Computed values

Within GGA-PBEsol, wolframite-type TaScO$_{4}$ (remark: doubtful: it includes the strain energy of another functional's geometry) is found to have a ΔE$_{f}$ of -3.28 eV per atom.
Within r²SCAN, monoclinic In$_{2}$O$_{3}$ (space group C2/c) (remark: doubtful: it includes the strain energy of another functional's geometry) is found to have a ΔE$_{f}$ of -1.61 eV per atom. In experiments on In2O3 (C-M2O3 type, Ia-3), the formation enthalpy is -926 kJ/mol, or -1.92 eV/atom (298 K).
A two-dimensional structure of rhombohedral Sb$_{2}$Se$_{2}$Te (space group R3m) (1 layer thick) was studied in PBE+D3 (remark: doubtful: it includes the strain energy of another functional's geometry), where its ΔE$_{f}$ equals -0.16 eV per atom.
β1-ZnNi (space group P4/mmm) was studied in WC (remark: doubtful: it includes the strain energy of another functional's geometry), where its ΔE$_{f}$ equals -0.27 eV per atom.
Within PBE+D3(BJ), monoclinic W$_{2}$NbS$_{6}$ (space group Cm) is found to have a ΔE$_{f}$ of -1.04 eV per atom.
anticotunnite Na$_{2}$S was studied in PET-OMAD-S (machine-learned potential), where its ΔE$_{f}$ equals -1.04 eV per atom. When Na2S (Fm-3m) is measured, the formation enthalpy is -364.8 kJ/mol (298 K).
Within vdW-DF2, monoclinic AlScN$_{2}$ (space group C2/m) is found to have a ΔE$_{f}$ of -1.74 eV per atom.
NbMo2 (space group P-3m1) was studied in MACE-MPA-0 (machine-learned potential), where its ΔE$_{f}$ equals -0.08 eV per atom.
hexagonal Pd$_{3}$Mg$_{2}$O$_{8}$ (space group P6$_{3}$mc) was studied in GGA-PBEsol, where its ΔE$_{f}$ equals -1.17 eV per atom.
A two-dimensional structure of Bi$_{4}$Sb$_{2}$Te$_{4}$S$_{5}$ was studied in GGA-PBEsol, where its ΔE$_{f}$ equals -0.21 eV per atom.
orthorhombic PtCoSi$_{2}$ (space group Pmn2$_{1}$) was studied in GGA-PBEsol, where its ΔE$_{f}$ equals -0.68 eV per atom.
TiSnSi2O8 (space group P3) was studied in optB86b-vdW (remark: doubtful: it includes the strain energy of another functional's geometry), where its ΔE$_{f}$ equals -2.54 eV per atom.
Within r2SCAN+SOC, tetragonal WMo$_{3}$Ge$_{4}$Si$_{4}$ (space group I4mm) (remark: doubtful: it includes the strain energy of another functional's geometry) is found to have a ΔE$_{f}$ of -0.20 eV per atom.
tetragonal In$_{6}$La (space group P4/nbm) was studied in GGA-PBEsol, where its ΔE$_{f}$ equals -0.27 eV per atom.
Within MS2, 3C-AlN (remark: doubtful: it includes the strain energy of another functional's geometry) is found to have a ΔE$_{f}$ of -1.46 eV per atom. When AlN (P63mc) is measured, the formation enthalpy is -80 kcal/mol (291 K).
Within WC, triclinic HfLi$_{2}$Na$_{6}$O$_{6}$ (space group P1) (remark: doubtful: it includes the strain energy of another functional's geometry) is found to have a ΔE$_{f}$ of -1.88 eV per atom.